1. thermal ALD of Ni2Si on Ni-terminated δ-Ni2Si(100) (axes b < a < c) from Ni(dmap)2, then SiH3CH3, doses: 10 Pa for 2 s then 100 Pa for 10 s, with 5 s purges, dmap: 1-dimethylamino-2-propoxide: a mean-field microkinetic model on rev-vdW-DF2 (worse than guessing on published processes) (remark: this model missed its lab check; growth from the precursor alone may be false; the model has no sink for the precursor's carbon, so any that stays limits growth; saturation is unsure, as dense layers rebuild the surface; no growth of Ni2Si, with solid SiO2 favoured; that may be false, as this functional puts deposition too far uphill; not yet steady) net Ni loading per cycle at T = 200 °C 0.0072 atoms/nm², net Si loading per cycle at T = 200 °C 0.014 atoms/nm²